Calculated properties

Sr2GdBiO6 (space group No. 14) / r2SCAN / r.m.s. amplitude of vibration of strontium parallel to the a axis at 298 K 0.088 angstrom / Sr rms displacement from equilibrium along b, ⟨u_b²⟩^(1/2), at 298 K 0.086 angstrom / Sr c-axis RMS displacement at 298 K 0.091 angstrom / r.m.s. amplitude of vibration of gadolinium parallel to the a axis at 298 K 0.066 angstrom / Gd rms displacement from equilibrium along b, ⟨u_b²⟩^(1/2), at 298 K 0.065 angstrom / Gd c-axis RMS displacement at 298 K 0.067 angstrom
Ga2Se2S (space group No. 9) / r2SCAN / r.m.s. amplitude of vibration of gallium parallel to the a axis at 298 K 0.109 angstrom / Ga rms displacement from equilibrium along b, ⟨u_b²⟩^(1/2), at 298 K 0.108 angstrom / Ga c-axis RMS displacement at 298 K 0.103 angstrom / r.m.s. amplitude of vibration of selenium parallel to the a axis at 298 K 0.122 angstrom / Se rms displacement from equilibrium along b, ⟨u_b²⟩^(1/2), at 298 K 0.110 angstrom / Se c-axis RMS displacement at 298 K 0.130 angstrom
SrAsF5 (space group No. 57) / r2SCAN / r.m.s. amplitude of vibration of fluorine parallel to the a axis at 298 K 0.153 angstrom / F rms displacement from equilibrium along b, ⟨u_b²⟩^(1/2), at 298 K 0.158 angstrom / F c-axis RMS displacement at 298 K 0.147 angstrom
Sr3PbF8 (space group No. 139) / r2SCAN / Sr c-axis RMS displacement at 298 K 0.086 angstrom / square root of the mean-square displacement (MSD) of Sr along an axis normal to c at 298 K 0.085 angstrom / Pb c-axis RMS displacement at 298 K 0.091 angstrom / square root of the mean-square displacement (MSD) of Pb along an axis normal to c at 298 K 0.089 angstrom / F c-axis RMS displacement at 298 K 0.107 angstrom / square root of the mean-square displacement (MSD) of F along an axis normal to c at 298 K 0.106 angstrom
Y4MnOSe6 (space group No. 186) / r2SCAN / Y c-axis RMS displacement at 298 K 0.095 angstrom / square root of the mean-square displacement (MSD) of Y along an axis normal to c at 298 K 0.135 angstrom / Mn c-axis RMS displacement at 298 K 0.108 angstrom / square root of the mean-square displacement (MSD) of Mn along an axis normal to c at 298 K 0.112 angstrom / O c-axis RMS displacement at 298 K 0.085 angstrom / square root of the mean-square displacement (MSD) of O along an axis normal to c at 298 K 0.087 angstrom
10H-SiC (space group No. 156) / r2SCAN / Si c-axis RMS displacement at 298 K 0.050 angstrom / square root of the mean-square displacement (MSD) of Si along an axis normal to c at 298 K 0.049 angstrom / C c-axis RMS displacement at 298 K 0.055 angstrom / square root of the mean-square displacement (MSD) of C along an axis normal to c at 298 K 0.054 angstrom
MgNiCo3O8 (space group No. 166) / r²SCAN+U / Mg c-axis RMS displacement at 298 K 0.103 angstrom / square root of the mean-square displacement (MSD) of Mg along an axis normal to c at 298 K 0.062 angstrom / Ni c-axis RMS displacement at 298 K 0.060 angstrom / square root of the mean-square displacement (MSD) of Ni along an axis normal to c at 298 K 0.072 angstrom / Co c-axis RMS displacement at 298 K 0.068 angstrom / square root of the mean-square displacement (MSD) of Co along an axis normal to c at 298 K 0.054 angstrom
Mg2ZnP2 (space group No. 156) / r2SCAN / Mg c-axis RMS displacement at 298 K 0.105 angstrom / square root of the mean-square displacement (MSD) of Mg along an axis normal to c at 298 K 0.112 angstrom / Zn c-axis RMS displacement at 298 K 0.126 angstrom / square root of the mean-square displacement (MSD) of Zn along an axis normal to c at 298 K 0.097 angstrom / P c-axis RMS displacement at 298 K 0.092 angstrom / square root of the mean-square displacement (MSD) of P along an axis normal to c at 298 K 0.088 angstrom
AgCrO2 (space group No. 13) / r²SCAN+U / r.m.s. amplitude of vibration of silver parallel to the a axis at 298 K 0.071 angstrom / Ag rms displacement from equilibrium along b, ⟨u_b²⟩^(1/2), at 298 K 0.094 angstrom / Ag c-axis RMS displacement at 298 K 0.095 angstrom / r.m.s. amplitude of vibration of chromium parallel to the a axis at 298 K 0.067 angstrom / Cr rms displacement from equilibrium along b, ⟨u_b²⟩^(1/2), at 298 K 0.060 angstrom / Cr c-axis RMS displacement at 298 K 0.059 angstrom
goethite (FeO(OH)) / r²SCAN+U / r.m.s. amplitude of vibration of hydrogen parallel to the a axis at 298 K 0.149 angstrom / H rms displacement from equilibrium along b, ⟨u_b²⟩^(1/2), at 298 K 0.152 angstrom / H c-axis RMS displacement at 298 K 0.103 angstrom
LiLa2ReO6 (space group No. 14) / r2SCAN / r.m.s. amplitude of vibration of lithium parallel to the a axis at 298 K 0.131 angstrom / Li rms displacement from equilibrium along b, ⟨u_b²⟩^(1/2), at 298 K 0.128 angstrom / Li c-axis RMS displacement at 298 K 0.114 angstrom / r.m.s. amplitude of vibration of lanthanum parallel to the a axis at 298 K 0.085 angstrom / La rms displacement from equilibrium along b, ⟨u_b²⟩^(1/2), at 298 K 0.084 angstrom / La c-axis RMS displacement at 298 K 0.079 angstrom
Cu2Al2Se3S (space group No. 5) / r2SCAN / r.m.s. amplitude of vibration of selenium parallel to the a axis at 298 K 0.096 angstrom / Se rms displacement from equilibrium along b, ⟨u_b²⟩^(1/2), at 298 K 0.095 angstrom / Se c-axis RMS displacement at 298 K 0.093 angstrom / r.m.s. amplitude of vibration of sulfur parallel to the a axis at 298 K 0.090 angstrom / S rms displacement from equilibrium along b, ⟨u_b²⟩^(1/2), at 298 K 0.094 angstrom / S c-axis RMS displacement at 298 K 0.095 angstrom
BaSbBr (space group No. 11) / r²SCAN+rVV10 / r.m.s. amplitude of vibration of bromine parallel to the a axis at 298 K 0.119 angstrom / Br rms displacement from equilibrium along b, ⟨u_b²⟩^(1/2), at 298 K 0.117 angstrom / Br c-axis RMS displacement at 298 K 0.123 angstrom
phenakite-type BeP2N4 / r2SCAN / Be c-axis RMS displacement at 298 K 0.063 angstrom / square root of the mean-square displacement (MSD) of Be along an axis normal to c at 298 K 0.068 angstrom / P c-axis RMS displacement at 298 K 0.045 angstrom / square root of the mean-square displacement (MSD) of P along an axis normal to c at 298 K 0.047 angstrom / N c-axis RMS displacement at 298 K 0.055 angstrom / square root of the mean-square displacement (MSD) of N along an axis normal to c at 298 K 0.060 angstrom
Zr5Ga3 (space group No. 193) / r2SCAN / Zr c-axis RMS displacement at 298 K 0.079 angstrom / square root of the mean-square displacement (MSD) of Zr along an axis normal to c at 298 K 0.080 angstrom / Ga c-axis RMS displacement at 298 K 0.105 angstrom / square root of the mean-square displacement (MSD) of Ga along an axis normal to c at 298 K 0.073 angstrom
ZnMnGeO4 (space group No. 62) / r²SCAN+U / r.m.s. amplitude of vibration of germanium parallel to the a axis at 298 K 0.077 angstrom / Ge rms displacement from equilibrium along b, ⟨u_b²⟩^(1/2), at 298 K 0.075 angstrom / Ge c-axis RMS displacement at 298 K 0.060 angstrom / r.m.s. amplitude of vibration of oxygen parallel to the a axis at 298 K 0.092 angstrom / O rms displacement from equilibrium along b, ⟨u_b²⟩^(1/2), at 298 K 0.089 angstrom / O c-axis RMS displacement at 298 K 0.078 angstrom
CaTaO2N (space group No. 26) / r2SCAN / r.m.s. amplitude of vibration of calcium parallel to the a axis at 298 K 0.087 angstrom / Ca rms displacement from equilibrium along b, ⟨u_b²⟩^(1/2), at 298 K 0.081 angstrom / Ca c-axis RMS displacement at 298 K 0.086 angstrom / r.m.s. amplitude of vibration of tantalum parallel to the a axis at 298 K 0.053 angstrom / Ta rms displacement from equilibrium along b, ⟨u_b²⟩^(1/2), at 298 K 0.055 angstrom / Ta c-axis RMS displacement at 298 K 0.056 angstrom
BaSr2S3 (space group No. 71) / r²SCAN+rVV10 / r.m.s. amplitude of vibration of barium parallel to the a axis at 298 K 0.095 angstrom / Ba rms displacement from equilibrium along b, ⟨u_b²⟩^(1/2), at 298 K 0.089 angstrom / Ba c-axis RMS displacement at 298 K 0.095 angstrom / r.m.s. amplitude of vibration of strontium parallel to the a axis at 298 K 0.094 angstrom / Sr rms displacement from equilibrium along b, ⟨u_b²⟩^(1/2), at 298 K 0.099 angstrom / Sr c-axis RMS displacement at 298 K 0.093 angstrom
NaBa3IrO6 (space group No. 167) / r2SCAN / O c-axis RMS displacement at 298 K 0.087 angstrom / square root of the mean-square displacement (MSD) of O along an axis normal to c at 298 K 0.091 angstrom
ordered In0.5Al0.5N (space group No. 122) / r2SCAN / In c-axis RMS displacement at 298 K 0.068 angstrom / square root of the mean-square displacement (MSD) of In along an axis normal to c at 298 K 0.064 angstrom / Al c-axis RMS displacement at 298 K 0.061 angstrom / square root of the mean-square displacement (MSD) of Al along an axis normal to c at 298 K 0.060 angstrom / N c-axis RMS displacement at 298 K 0.068 angstrom / square root of the mean-square displacement (MSD) of N along an axis normal to c at 298 K 0.066 angstrom
ErBO3 (space group No. 15) / r2SCAN / r.m.s. amplitude of vibration of erbium parallel to the a axis at 298 K 0.060 angstrom / Er rms displacement from equilibrium along b, ⟨u_b²⟩^(1/2), at 298 K 0.061 angstrom / Er c-axis RMS displacement at 298 K 0.057 angstrom / r.m.s. amplitude of vibration of boron parallel to the a axis at 298 K 0.063 angstrom / B rms displacement from equilibrium along b, ⟨u_b²⟩^(1/2), at 298 K 0.063 angstrom / B c-axis RMS displacement at 298 K 0.059 angstrom
Ca4Hf4O11 (space group Pm) / r2SCAN / r.m.s. amplitude of vibration of oxygen parallel to the a axis at 298 K 0.083 angstrom / O rms displacement from equilibrium along b, ⟨u_b²⟩^(1/2), at 298 K 0.096 angstrom / O c-axis RMS displacement at 298 K 0.083 angstrom
RbInP2O7 (space group No. 14) / r2SCAN / r.m.s. amplitude of vibration of phosphorus parallel to the a axis at 298 K 0.083 angstrom / P rms displacement from equilibrium along b, ⟨u_b²⟩^(1/2), at 298 K 0.083 angstrom / P c-axis RMS displacement at 298 K 0.084 angstrom / r.m.s. amplitude of vibration of oxygen parallel to the a axis at 298 K 0.116 angstrom / O rms displacement from equilibrium along b, ⟨u_b²⟩^(1/2), at 298 K 0.123 angstrom / O c-axis RMS displacement at 298 K 0.125 angstrom
Y6MnSi2S14 (space group No. 143) / r2SCAN / Y c-axis RMS displacement at 298 K 0.094 angstrom / square root of the mean-square displacement (MSD) of Y along an axis normal to c at 298 K 0.085 angstrom / Mn c-axis RMS displacement at 298 K 0.117 angstrom / square root of the mean-square displacement (MSD) of Mn along an axis normal to c at 298 K 0.089 angstrom / Si c-axis RMS displacement at 298 K 0.071 angstrom / square root of the mean-square displacement (MSD) of Si along an axis normal to c at 298 K 0.083 angstrom
Bi2P4O13 (space group No. 15) / r2SCAN / r.m.s. amplitude of vibration of bismuth parallel to the a axis at 298 K 0.087 angstrom / Bi rms displacement from equilibrium along b, ⟨u_b²⟩^(1/2), at 298 K 0.087 angstrom / Bi c-axis RMS displacement at 298 K 0.085 angstrom / r.m.s. amplitude of vibration of phosphorus parallel to the a axis at 298 K 0.081 angstrom / P rms displacement from equilibrium along b, ⟨u_b²⟩^(1/2), at 298 K 0.080 angstrom / P c-axis RMS displacement at 298 K 0.078 angstrom
K3SbSeS3 (space group R3c) / r²SCAN+rVV10 / S c-axis RMS displacement at 298 K 0.171 angstrom / square root of the mean-square displacement (MSD) of S along an axis normal to c at 298 K 0.144 angstrom
ZrSnF6 (space group No. 13) / r²SCAN+rVV10 / r.m.s. amplitude of vibration of zirconium parallel to the a axis at 298 K 0.076 angstrom / Zr rms displacement from equilibrium along b, ⟨u_b²⟩^(1/2), at 298 K 0.089 angstrom / Zr c-axis RMS displacement at 298 K 0.070 angstrom / r.m.s. amplitude of vibration of tin parallel to the a axis at 298 K 0.098 angstrom / Sn rms displacement from equilibrium along b, ⟨u_b²⟩^(1/2), at 298 K 0.106 angstrom / Sn c-axis RMS displacement at 298 K 0.097 angstrom
MgCr2V2S8 (space group No. 44) / r2SCAN / r.m.s. amplitude of vibration of magnesium parallel to the a axis at 298 K 0.103 angstrom / Mg rms displacement from equilibrium along b, ⟨u_b²⟩^(1/2), at 298 K 0.097 angstrom / Mg c-axis RMS displacement at 298 K 0.098 angstrom / r.m.s. amplitude of vibration of chromium parallel to the a axis at 298 K 0.098 angstrom / Cr rms displacement from equilibrium along b, ⟨u_b²⟩^(1/2), at 298 K 0.084 angstrom / Cr c-axis RMS displacement at 298 K 0.095 angstrom
C2HK5N4 (space group No. 130) / r²SCAN+rVV10 / K c-axis RMS displacement at 298 K 0.143 angstrom / square root of the mean-square displacement (MSD) of K along an axis normal to c at 298 K 0.138 angstrom / C c-axis RMS displacement at 298 K 0.130 angstrom / square root of the mean-square displacement (MSD) of C along an axis normal to c at 298 K 0.114 angstrom / N c-axis RMS displacement at 298 K 0.142 angstrom / square root of the mean-square displacement (MSD) of N along an axis normal to c at 298 K 0.148 angstrom
YAg(CO3)2 (space group C2/c) / r2SCAN / r.m.s. amplitude of vibration of carbon parallel to the a axis at 298 K 0.095 angstrom / C rms displacement from equilibrium along b, ⟨u_b²⟩^(1/2), at 298 K 0.104 angstrom / C c-axis RMS displacement at 298 K 0.097 angstrom / r.m.s. amplitude of vibration of oxygen parallel to the a axis at 298 K 0.120 angstrom / O rms displacement from equilibrium along b, ⟨u_b²⟩^(1/2), at 298 K 0.144 angstrom / O c-axis RMS displacement at 298 K 0.120 angstrom
MgZnSeS (space group P3m1) / r2SCAN / Mg c-axis RMS displacement at 298 K 0.113 angstrom / square root of the mean-square displacement (MSD) of Mg along an axis normal to c at 298 K 0.117 angstrom / Zn c-axis RMS displacement at 298 K 0.113 angstrom / square root of the mean-square displacement (MSD) of Zn along an axis normal to c at 298 K 0.115 angstrom / Se c-axis RMS displacement at 298 K 0.101 angstrom / square root of the mean-square displacement (MSD) of Se along an axis normal to c at 298 K 0.110 angstrom
BaAl2S4 (space group No. 66) / r²SCAN+rVV10 / r.m.s. amplitude of vibration of barium parallel to the a axis at 298 K 0.134 angstrom / Ba rms displacement from equilibrium along b, ⟨u_b²⟩^(1/2), at 298 K 0.101 angstrom / Ba c-axis RMS displacement at 298 K 0.102 angstrom / r.m.s. amplitude of vibration of aluminum parallel to the a axis at 298 K 0.082 angstrom / Al rms displacement from equilibrium along b, ⟨u_b²⟩^(1/2), at 298 K 0.108 angstrom / Al c-axis RMS displacement at 298 K 0.111 angstrom